[r²SCAN, from the Fermi surface] NiFe3Si (P213, cubic): mean free-carrier plasma frequency ω_pl = 2.76 eV
[r²SCAN+rVV10, with faces that a learned potential relaxed and DFT didn't] Cu4Sc3Ge4 (Immm, orthorhombic): energy of formation of a 5 nm nanocrystal based on surface slabs optimised with an ML potential instead of DFT = -0.429 eV atom⁻¹
[r2SCAN] ZnCd4Se5 (I-4, tetragonal): E_f = -0.78 eV atom⁻¹
[r2SCAN] HfCeO4 (C2/c, monoclinic): mass density = 8.29 g/cm^3, energy relative to the most stable decomposition products = 60 meV atom⁻¹, cohesive energy = 7.32 eV atom⁻¹
[r²SCAN+rVV10] Cd3Se2S (Cmc21): E_f = -0.74 eV atom⁻¹
[r²SCAN+rVV10] Ga3CuHf3 (C2/m, monoclinic): mass density = 11.15 g/cm^3, energy relative to the most stable decomposition products = 20 meV atom⁻¹, cohesive energy = 5.29 eV atom⁻¹, total density of states (TDOS) at E_F = 0.62 per eV per atom
[r2SCAN] (10-11) Rh3NiMg4 surface (R-3m, rhombohedral), non-spin-polarized: workfunction = 3.86 eV
[r²SCAN+rVV10] AlZr3C (Pm-3m, cubic): average volume per atom = 18.3 Å³ per atom